| formula | space group | functional | result |
|---|---|---|---|
| WBr3Cl | P-1 | HSE06 | magnitude of the largest W magnetic moment within atomic spheres 1.26 μ_B |
| Li2Ca3N6 | Pmma | HSE06 | magnitude of the largest N magnetic moment within atomic spheres 0.27 μ_B |